LAK on r²SCAN geometries run on amorphous indium gallium zinc oxide with an atomic ratio of In:Ga:Zn = 2:1:2, In atom (bonded to 5 O and 1 H; to 6 O without the defect; 2.16 Å from the defect) at an O vacancy holding one H (charge +1; as H on metal; the missing O was bonded to 2 In, 1 Ga and 1 Zn; nearest metals Zn at 1.9 Å, In at 2.2 Å, Ga at 2.4 Å, In at 2.6 Å and Zn at 3.1 Å) (remark: such values missed their lab check, which had only other elements; a learned potential made the glass) finished: quadrupole coupling C_Q of ¹¹⁵In = 216 MHz
HSE06 on r²SCAN geometries run on amorphous In2O3, In atom (bonded to 6 O; 2.90 Å from the defect) at interstitial H (charge -1; as a hydroxyl; nearest metals In at 2.6 Å, In at 2.7 Å, In at 2.8 Å, In at 2.9 Å and In at 3.0 Å) (remark: such values missed their lab check, which had only other elements; a learned potential made the glass; metals trap two of the electrons, and in HSE06 such forms are almost never as stable as charge +1; includes a lasting rearrangement of the glass; the sign means little, as η is near 1) finished: quadrupole coupling C_Q of ¹¹⁵In = 199 MHz
HSE06 on r²SCAN geometries run on amorphous indium gallium zinc oxide with an atomic ratio of In:Ga:Zn = 4:2:3, In atom (neighbours O at 2.02, 2.13, 2.17, 2.26 and 2.31 Å; H at 1.92 Å; nearest metal Ga at 3.10 Å; 1.92 Å from the defect) at an O vacancy holding one H (charge +1; as H on metal; the missing O was bonded to 3 In and 1 Zn; nearest metals In at 2.1 Å, In at 2.3 Å, Zn at 2.3 Å, In at 2.4 Å and Zn at 3.2 Å) (remark: such values missed their lab check, which had only other elements; a learned potential made the glass) finished: quadrupole coupling C_Q of ¹¹⁵In = 247 MHz, field-gradient asymmetry η = 0.77
LAK on r²SCAN geometries run on amorphous indium gallium zinc oxide with an atomic ratio of In:Ga:Zn = 3:1:2, In atom (bonded to 5 O at 2.08 to 2.22 Å), no defects, quench #7 (remark: such values missed their lab check, which had only other elements; a learned potential made the glass) finished: quadrupole coupling C_Q of ¹¹⁵In = 117 MHz
HSE06 on r²SCAN geometries run on amorphous In-Ga-Zn oxide (In:Ga:Zn = 2:1:3), In atom (bonded to 5 O and 1 H; to 6 O without the defect; 1.88 Å from the defect) at an O vacancy holding two H (charge +2; as one H on metal and a hydroxyl; the missing O was bonded to 1 In and 3 Zn; nearest metals Zn at 1.7 Å, Zn at 2.2 Å, Zn at 2.2 Å, In at 2.5 Å and Zn at 3.0 Å) (remark: such values missed their lab check, which had only other elements; a learned potential made the glass) finished: quadrupole coupling C_Q of ¹¹⁵In = -80 MHz
r²SCAN run on amorphous In-Ga-Zn oxide (In:Ga:Zn = 1:3:2), In atom (bonded to 5 O; 3.00 Å from the defect) at interstitial H (charge -1; as a hydroxyl; nearest metals Ga at 2.5 Å, Zn at 2.5 Å, Ga at 2.6 Å, In at 3.0 Å and Zn at 3.4 Å) (remark: such values missed their lab check, which had only other elements; a learned potential made the glass; metals trap two of the electrons, and in HSE06 such forms are almost never as stable as charge +1; the sign means little, as η is near 1) finished: quadrupole coupling C_Q of ¹¹⁵In = -216 MHz, field-gradient asymmetry η = 0.95
HSE06 on r²SCAN geometries run on amorphous indium gallium zinc oxide with an atomic ratio of In:Ga:Zn = 2:1:1, In atom (bonded to 6 O at 2.07 to 2.54 Å), no defects, quench #3 (remark: such values missed their lab check, which had only other elements; a learned potential made the glass) finished: quadrupole coupling C_Q of ¹¹⁵In = -318 MHz
r²SCAN with semicore states run on amorphous In-Ga-Zn oxide (In:Ga:Zn = 5:1:6), In atom (bonded to 6 O at 2.09 to 2.60 Å), defect-free, quenched sample 1 (remark: such values missed their lab check, which had only other elements; a learned potential made the glass) finished: quadrupole coupling C_Q of ¹¹⁵In = 238 MHz
LAK on r²SCAN geometries run on amorphous InGaZnO4 of low density (5.53 g/cm³), In atom (bonded to 5 O; 3.26 Å from the defect) at interstitial H (charge -1; as H on metal; nearest metals In at 1.8 Å, In at 2.0 Å, In at 3.3 Å, Zn at 3.4 Å and Ga at 3.4 Å) (remark: such values missed their lab check, which had only other elements; a learned potential made the glass; usually not the lowest form at this charge) finished: quadrupole coupling C_Q of ¹¹⁵In = 247 MHz
r²SCAN run on amorphous indium gallium zinc oxide with an atomic ratio of In:Ga:Zn = 1:3:6, In atom (bonded to 5 O; 2.71 Å from the defect) at interstitial H (charge -1; as H on metal; nearest metals Ga at 1.6 Å, Zn at 2.1 Å, In at 2.7 Å, Zn at 3.2 Å and Ga at 3.3 Å) (remark: such values missed their lab check, which had only other elements; a learned potential made the glass; usually not the lowest form at this charge; includes a lasting rearrangement of the glass) finished: quadrupole coupling C_Q of ¹¹⁵In = -246 MHz, field-gradient asymmetry η = 0.89
HSE06 on r²SCAN geometries run on amorphous In-Ga-Zn oxide (In:Ga:Zn = 4:1:1), In atom (bonded to 4 O and 1 H; to 5 O without the defect; 2.06 Å from the defect) at an O vacancy holding two H (charge 0; as two H on metals; the missing O was bonded to 4 In; nearest metals In at 2.2 Å, In at 2.2 Å, In at 2.2 Å, In at 2.3 Å and In at 3.7 Å) (remark: such values missed their lab check, which had only other elements; a learned potential made the glass; includes a lasting rearrangement of the glass) finished: quadrupole coupling C_Q of ¹¹⁵In = 305 MHz
r²SCAN run on amorphous indium-zinc oxide (1:2 In:Zn), In atom (bonded to 5 O at 2.05 to 2.21 Å), no defects, quench #1 (remark: such values missed their lab check, which had only other elements; a learned potential made the glass) finished: quadrupole coupling C_Q of ¹¹⁵In = -194 MHz, field-gradient asymmetry η = 0.37
HSE06 on r²SCAN geometries run on amorphous indium gallium zinc oxide with an atomic ratio of In:Ga:Zn = 5:1:3, In atom (bonded to 5 O; 2.87 Å from the defect) at interstitial H (charge +1; as a hydroxyl; nearest metals Zn at 2.2 Å, Ga at 2.4 Å, In at 2.5 Å, In at 2.8 Å and In at 2.9 Å) (remark: such values missed their lab check, which had only other elements; a learned potential made the glass) finished: quadrupole coupling C_Q of ¹¹⁵In = 289 MHz
LAK on r²SCAN geometries run on amorphous indium-gallium oxide (1:1 In:Ga), In atom (bonded to 5 O at 2.03 to 2.41 Å), no defects, quench #3 (remark: such values missed their lab check, which had only other elements; a learned potential made the glass) finished: quadrupole coupling C_Q of ¹¹⁵In = -308 MHz
LAK on r²SCAN geometries run on amorphous indium-zinc oxide (5:1 In:Zn), In atom (with a share of the trapped electrons; neighbours O at 2.13, 2.25, 2.26 and 2.40 Å; nearest metal In at 2.89 Å; 1.94 Å from the defect) at an O vacancy holding one H (charge -1; as H on metal; the missing O was bonded to 3 In; nearest metals In at 1.9 Å, In at 2.0 Å, In at 2.4 Å, In at 2.7 Å and Zn at 4.0 Å) (remark: such values missed their lab check, which had only other elements; a learned potential made the glass; the structure isn't a minimum in HSE06; it may ionize in a larger cell; metals trap two of the electrons, and in HSE06 such forms are almost never as stable as charge +1) finished: quadrupole coupling C_Q of ¹¹⁵In = -234 MHz, field-gradient asymmetry η = 0.73
LAK on r²SCAN geometries run on amorphous indium-gallium oxide (3:1 In:Ga), In atom (bonded to 5 O; to 6 O without the defect; 3.64 Å from the defect) at an O vacancy holding one H (charge +1; as H on metal; the missing O was bonded to 2 In and 1 Ga; nearest metals Ga at 1.8 Å, In at 2.6 Å, In at 2.6 Å, Ga at 2.9 Å and In at 3.6 Å) (remark: such values missed their lab check, which had only other elements; a learned potential made the glass; the sign means little, as η is near 1) finished: quadrupole coupling C_Q of ¹¹⁵In = 283 MHz
HSE06 on r²SCAN geometries run on amorphous In-Ga-Zn oxide (In:Ga:Zn = 2:2:1), In atom (bonded to 6 O; 2.63 Å from the defect) at interstitial H (charge -1; as a hydroxyl; nearest metals In at 2.6 Å, In at 2.8 Å, In at 2.9 Å, Ga at 3.0 Å and In at 3.1 Å) (remark: such values missed their lab check, which had only other elements; a learned potential made the glass; the structure isn't a minimum in HSE06; metals trap two of the electrons, and in HSE06 such forms are almost never as stable as charge +1; includes a lasting rearrangement of the glass) finished: quadrupole coupling C_Q of ¹¹⁵In = 240 MHz
HSE06 on r²SCAN geometries run on amorphous In-Ga-Zn oxide (In:Ga:Zn = 10:1:1), In atom (bonded to 6 O; 3.61 Å from the defect) at interstitial H (charge -1; as H on metal; nearest metals In at 1.9 Å, In at 2.2 Å, In at 2.6 Å, In at 3.2 Å and In at 3.3 Å) (remark: such values missed their lab check, which had only other elements; a learned potential made the glass; usually not the lowest form at this charge) finished: quadrupole coupling C_Q of ¹¹⁵In = 189 MHz
HSE06 on r²SCAN geometries run on amorphous indium gallium zinc oxide with an atomic ratio of In:Ga:Zn = 3:2:1, In atom (neighbours O at 2.06, 2.17, 2.22, 2.24 and 2.40 Å; H at 1.80 Å; nearest metal Ga at 3.20 Å; 1.8 Å from the defect) at an O vacancy holding one H (charge +1; as H on metal; the missing O was bonded to 2 In and 2 Ga; nearest metals In at 2.0 Å, Ga at 2.3 Å, In at 2.3 Å, Ga at 2.4 Å and In at 2.9 Å) (remark: such values missed their lab check, which had only other elements; a learned potential made the glass) finished: quadrupole coupling C_Q of ¹¹⁵In = -352 MHz, field-gradient asymmetry η = 0.88
r²SCAN run on amorphous indium gallium zinc oxide with an atomic ratio of In:Ga:Zn = 1:1:2, In atom (with a share of the trapped electrons; neighbours O at 2.14, 2.14 and 2.29 Å; nearest metal Zn at 2.63 Å; 3.89 Å from the defect) at interstitial H (charge -1; as a hydroxyl; nearest metals Zn at 2.3 Å, Zn at 2.4 Å, In at 2.5 Å, Zn at 2.8 Å and Zn at 3.1 Å) (remark: such values missed their lab check, which had only other elements; a learned potential made the glass; metals trap two of the electrons, and in HSE06 such forms are almost never as stable as charge +1) finished: quadrupole coupling C_Q of ¹¹⁵In = -282 MHz, field-gradient asymmetry η = 0.79
LAK on r²SCAN geometries run on amorphous indium-gallium oxide (2:1 In:Ga), In atom (bonded to 6 O; 2.63 Å from the defect) at interstitial H (charge +1; as a hydroxyl; nearest metals In at 2.5 Å, In at 2.6 Å, Ga at 2.6 Å, In at 2.6 Å and In at 2.7 Å) (remark: such values missed their lab check, which had only other elements; a learned potential made the glass) finished: quadrupole coupling C_Q of ¹¹⁵In = -131 MHz
r²SCAN run on amorphous indium-zinc oxide (1:1 In:Zn), In atom (bonded to 5 O; 3.19 Å from the defect) at an O vacancy (charge 0; the missing O was bonded to 2 In and 1 Zn; nearest metals Zn at 1.7 Å, In at 1.7 Å, In at 2.1 Å, In at 3.2 Å and In at 3.4 Å) (remark: such values missed their lab check, which had only other elements; a learned potential made the glass) finished: quadrupole coupling C_Q of ¹¹⁵In = 270 MHz, field-gradient asymmetry η = 0.71
LAK on r²SCAN geometries run on amorphous indium-gallium oxide (1:2 In:Ga), In atom (bonded to 6 O at 2.04 to 2.40 Å), no defects, quench #2 (remark: such values missed their lab check, which had only other elements; a learned potential made the glass) finished: quadrupole coupling C_Q of ¹¹⁵In = -288 MHz
HSE06 on r²SCAN geometries run on amorphous indium gallium zinc oxide with an atomic ratio of In:Ga:Zn = 3:1:1, In atom (bonded to 6 O at 2.11 to 2.33 Å), no defects, quench #4 (remark: such values missed their lab check, which had only other elements; a learned potential made the glass) finished: quadrupole coupling C_Q of ¹¹⁵In = -193 MHz